DFT results

FSG dielectric (SiOF) with [F] = 7 at.% (Si36F8O68), reaction Si-O + H2S → Si-SH + H-O of one molecule with one Si-O bond, lowest obtained in a survey of bonds of the same type
functional: r2SCAN on r2SCAN+rVV10 geometries
remark: barely checked against measurements; the glass is a bond-switching model; probably about 0.2 eV too low, to judge by coupled cluster on molecules
barrier height ΔE‡ relative to the infinitely separated molecule and glass: 1.59 eV

amorphous silicon oxycarbide with 9% C and no H (modelled as Si42C10O64), reaction Si-O + H2S → Si-SH + H-O of one molecule with one Si-O bond, mean over 3 typical bonds
functional: rev-vdW-DF2 on r2SCAN+rVV10 geometries
remark: barely checked against measurements; the glass is a bond-switching model; probably about 0.2 eV too low, to judge by coupled cluster on molecules; at some sites a higher saddle may lie on the way
barrier height ΔE‡ relative to the infinitely separated molecule and glass: 2.37 eV
transition-state energy above the molecule's lowest state beside the bond: 2.83 eV

amorphous TiO2, reaction Ti-O + H2S → Ti-SH + H-O of one molecule with one Ti-O bond, at one 2.17 Å bond picked as typical, with the attacked Ti bonded to 6 O, and the leaving O to 3 Ti at angles of 102° and 112° to the bond
functional: rev-vdW-DF2 on r2SCAN+rVV10 geometries
remark: barely checked against measurements; a learned potential made the glass; other bonds change too; probably about 0.2 eV too low, to judge by coupled cluster on molecules; the search is unsure in glasses with a metal; the attacked bond doesn't fully break; includes a lasting rearrangement of the glass
barrier height ΔE‡ relative to the infinitely separated molecule and glass: 3.82 eV

normal-density SiO2 continuous random network generated by bond switching, reaction Si-O + H2 → Si-H + H-O of one molecule with one Si-O bond, representative scissile bond of 1.61 Å, attacked Si center 4-fold coordinated by O, departing O 2-fold by Si with a bond angle of 146°
functional: rev-vdW-DF2 on r2SCAN+rVV10 geometries
remark: barely checked against measurements; the glass is a bond-switching model; probably about 0.2 eV too low, to judge by coupled cluster on molecules
barrier height ΔE‡ relative to the infinitely separated molecule and glass: 2.46 eV
transition-state energy above the molecule's lowest state beside the bond: 2.33 eV

B/P co-doped amorphous silica (3 B and 2 P per 14 Si, Si28B6P4O75 supercell), reaction B-O + HBr → B-Br + H-O of one molecule with one B-O bond, 3 typical bonds, averaged
functional: r2SCAN+rVV10
remark: barely checked against measurements; the glass is a bond-switching model; probably about 0.2 eV too low, to judge by coupled cluster on molecules; at some sites the attacked bond doesn't fully break; at some sites a higher saddle may lie on the way
barrier height ΔE‡ relative to the infinitely separated molecule and glass: 1.40 eV
transition-state energy above the molecule's lowest state beside the bond: 1.39 eV

Si32C16O48H32 model of organosilicate glass (SiCOH) in which one bridge in four is CH2, reaction Si-O + H2S → Si-SH + H-O of one molecule with one Si-O bond, at one Si–O–Si linkage of 131°, 1.62 Å breaking bond selected for a low-energy final state, target Si bonded to 4 O, leaving O to 2 Si
functional: PBE0-D3(BJ) on r2SCAN+rVV10 geometries
remark: barely checked against measurements; the glass is a bond-switching model; probably about 0.2 eV too low, to judge by coupled cluster on molecules
barrier height ΔE‡ relative to the infinitely separated molecule and glass: 2.30 eV
transition-state energy above the molecule's lowest state beside the bond: 2.79 eV

vitreous Hf2Si2O5N2, reaction Hf-N + H2 → Hf-H + H-N of one molecule with one Hf-N bond, Hf–N site (2.05 Å, chosen for a low product energy): attacked Hf bonded to 3 N, 3 O, leaving N to 1 Si, 2 Hf, angles 116°, 130° relative to the bond
functional: PBE0-D3(BJ) on r2SCAN+rVV10 geometries
remark: barely checked against measurements; a learned potential made the glass; probably about 0.2 eV too low, to judge by coupled cluster on molecules; the search is unsure in glasses with a metal; the attacked bond doesn't fully break
barrier height ΔE‡ relative to the infinitely separated molecule and glass: 0.76 eV
transition-state energy above the molecule's lowest state beside the bond: 0.46 eV

phosphosilicate glass (P/Si molar ratio 0.125, simulated as Si32P4O74), reaction Si-O + CH3OH → Si-OCH3 + H-O of one molecule with one Si-O bond, representative scissile bond of 1.61 Å, attacked Si center 4-fold coordinated by O, departing O 2-fold by Si with a bond angle of 132°
functional: r2SCAN on r2SCAN+rVV10 geometries
remark: barely checked against measurements; the glass is a bond-switching model; probably about 0.2 eV too low, to judge by coupled cluster on molecules
barrier height ΔE‡ relative to the infinitely separated molecule and glass: 2.09 eV
transition-state energy above the molecule's lowest state beside the bond: 2.35 eV

hydroxylated rutile SnO2(110), with 4.7 terminal OH and 4.7 bridging OH per nm², reaction O-Ga(NMe2)2* + H2O → O-Ga(NMe2)(OH)* + HNMe2 (co-reactant's ligand exchange; following O-H* + Ga(NMe2)3 → O-Ga(NMe2)2* + HNMe2; the grafted Ga is bonded to one O and one OH of the surface), 1.29 nm² cell
functional: RPBE//r2SCAN+rVV10
remark: r2SCAN+rVV10 missed its lab check on barriers; a barrierless path may exist; other bonds change too; sensitive to the slab's thickness; the reference surface relaxed to a lower form; the starting surface has a lower form; the surface rearranged as it relaxed
TS energy vs. separated reactants: 0.70 eV

amorphous Si40O70 cell representing SiOₓ at x = 1.75, reaction Si-Si + H2 → Si-H + H-Si of one molecule with one Si-Si bond, one typical bond, r = 2.35 Å, attacked Si with CN_O = 3 and CN_Si = 1, leaving Si with CN_O = 3 and CN_Si = 1, leaving-atom angles to the bond 105°/112°/116°
functional: r2SCAN+rVV10
remark: barely checked against measurements; the glass is a bond-switching model; other bonds change too; probably about 0.2 eV too low, to judge by coupled cluster on molecules
barrier height ΔE‡ relative to the infinitely separated molecule and glass: 2.70 eV
transition-state energy above the molecule's lowest state beside the bond: 2.80 eV

vitreous HfAl2O5, reaction Al-O + H2 → Al-H + H-O of one molecule with one Al-O bond, attack on Al bonded to 5 O, cleaving one typical 1.82 Å bond to O that links 3 Al, at 98° and 132° to that bond
functional: r2SCAN on r2SCAN+rVV10 geometries
remark: barely checked against measurements; a learned potential made the glass; other bonds change too; probably about 0.2 eV too low, to judge by coupled cluster on molecules; the search is unsure in glasses with a metal; the attacked bond doesn't fully break
barrier height ΔE‡ relative to the infinitely separated molecule and glass: 2.70 eV
transition-state energy above the molecule's lowest state beside the bond: 1.45 eV

hydroxylated Y2O3 (bixbyite) (111), 3.1 bridging OH/nm^2, reaction O-H* + Y(EtCp)3 → O-Y(EtCp)2* + EtCpH (first ligand exchange), A = 1.94 nm² per surface cell
functional: ωB97M-V//r2SCAN+rVV10
remark: r2SCAN+rVV10 missed its lab check on barriers
TS energy vs. separated reactants: -0.66 eV
Ea,rev (from adsorbed products): 0.82 eV

vitreous Al2SiO5, reaction Al-O + NH3 → Al-NH2 + H-O of one molecule with one Al-O bond, attack on Al bonded to 4 O, cleaving one typical 1.8 Å bond to O that links 3 Al, at 123° and 127° to that bond
functional: PBE0-D3(BJ) on r2SCAN+rVV10 geometries
remark: barely checked against measurements; a learned potential made the glass; other bonds change too; probably about 0.2 eV too low, to judge by coupled cluster on molecules; the search is unsure in glasses with a metal; the attacked bond doesn't fully break
barrier height ΔE‡ relative to the infinitely separated molecule and glass: 2.81 eV

vitreous HfSiO4, reaction Si-O + CH3OH → Si-OCH3 + H-O of one molecule with one Si-O bond, local geometry of one site picked for a low-energy final state: 1.59 Å bond from the attacked Si (4 O ligands) to the leaving O (bound to 1 Si and 1 Hf, 103° apart)
functional: PBE0-D3(BJ) on r2SCAN+rVV10 geometries
remark: barely checked against measurements; a learned potential made the glass; probably about 0.2 eV too low, to judge by coupled cluster on molecules; the search is unsure in glasses with a metal; leaves out any barrier to the bond's final parting
barrier height ΔE‡ relative to the infinitely separated molecule and glass: 0.82 eV

vitreous GeS2, reaction S-S + HBr → S-Br + H-S of one molecule with one S-S bond, scissile homonuclear S–S bond of 2.05 Å, picked for low TS energy, attacked S bound to 1 S and 1 Ge, leaving S bound to 1 S and 1 Ge at an angle of 101° to the bond
functional: r2SCAN+rVV10
remark: barely checked against measurements; a learned potential made the glass; other bonds change too; probably about 0.2 eV too low, to judge by coupled cluster on molecules; the highest of 2 saddles
barrier height ΔE‡ relative to the infinitely separated molecule and glass: 0.59 eV
transition-state energy above the molecule's lowest state beside the bond: 1.05 eV

Si(100)-(2×1), with one F on each dimer atom, etch step Br(g) → Br (on its neighbour Si), with the surface's Si-Si parted (the first reaction of Br• near the Si-Si dimer bond of (*Si)2(*SiF)SiF), 1.18 nm² cell
functional: RPBE//r2SCAN+rVV10
remark: r2SCAN+rVV10 missed its lab check on barriers; a barrierless path may exist; a lower path may exist; another bond may react more easily; its electronic state is in doubt; other bonds change too; semilocal DFT tends to lower or remove radicals' barriers; the etchant has already bound at the start; the path was followed in a higher electronic state; the saddle may be that of another motion; without the halogen atom's spin-orbit coupling
ETS relative to the separated reactants: -0.60 eV

Ge(100)-(2×1), with one H on each dimer atom, etch step (*Ge)2GeBr2 + Br(g) → (*Ge)GeBr3 + *Ge• (Br• breaking the Ge-Ge back bond; once the site has reacted with 1 HBr), 1.28 nm² cell
functional: HSE06-D3(BJ)//r2SCAN+rVV10
remark: this method missed its lab check on barriers; a barrierless path may exist; its electronic state is in doubt; semilocal DFT tends to lower or remove radicals' barriers; the path was followed in a higher electronic state; the saddle covers only part of the step; without the halogen atom's spin-orbit coupling
ETS relative to the separated reactants: -0.90 eV

vitreous GeSe, reaction Ge-Ge + HF → Ge-F + H-Ge of one molecule with one Ge-Ge bond, one typical bond, r = 2.5 Å, attacked Ge with CN_Se = 2 and CN_Ge = 2, leaving Ge with CN_Se = 2 and CN_Ge = 2, leaving-atom angles to the bond 92°/99°/144°
functional: r2SCAN on r2SCAN+rVV10 geometries
remark: barely checked against measurements; a learned potential made the glass; probably about 0.2 eV too low, to judge by coupled cluster on molecules
barrier height ΔE‡ relative to the infinitely separated molecule and glass: 1.67 eV
transition-state energy above the molecule's lowest state beside the bond: 2.03 eV

otherwise hydrogen-terminated diamond(111), reaction H2O(g) → OH* + H* (dissociative adsorption) at two neighbouring top atoms (bare C and bare C), A = 0.88 nm² per surface cell
functional: HSE06-D3(BJ)//r2SCAN+rVV10
remark: r2SCAN+rVV10 missed its lab check on barriers; a spin crossing wasn't calculated; a structure isn't fully relaxed; its electronic state is in doubt
TS energy vs. separated reactants: 0.42 eV

vitreous Nb2O5, reaction Nb-O + HF → Nb-F + H-O of one molecule with one Nb-O bond, attack on Nb bonded to 6 O, cleaving one typical 1.9 Å bond to O that links 3 Nb, at 106° and 131° to that bond
functional: rev-vdW-DF2 on r2SCAN+rVV10 geometries
remark: barely checked against measurements; a learned potential made the glass; probably about 0.2 eV too low, to judge by coupled cluster on molecules; the search is unsure in glasses with a metal; the attacked bond doesn't fully break
barrier height ΔE‡ relative to the infinitely separated molecule and glass: 0.24 eV

vitreous HfO2, reaction Hf-O + H2S → Hf-SH + H-O of one molecule with one Hf-O bond, attack on Hf bonded to 5 O, cleaving one typical 2.01 Å bond to O that links 3 Hf, at 104° and 137° to that bond
functional: r2SCAN on r2SCAN+rVV10 geometries
remark: barely checked against measurements; a learned potential made the glass; other bonds change too; probably about 0.2 eV too low, to judge by coupled cluster on molecules; the search is unsure in glasses with a metal; the attacked bond doesn't fully break
barrier height ΔE‡ relative to the infinitely separated molecule and glass: 5.29 eV
transition-state energy above the molecule's lowest state beside the bond: 0.16 eV

vitreous Na2Si2O5, reaction Na-O + H2 → Na-H + H-O of one molecule with one Na-O bond, lowest obtained in a survey of bonds of the same type
functional: r2SCAN+rVV10
remark: barely checked against measurements; a learned potential made the glass; probably about 0.2 eV too low, to judge by coupled cluster on molecules; the search is unsure in glasses with a metal; the attacked bond doesn't fully break
barrier height ΔE‡ relative to the infinitely separated molecule and glass: 0.90 eV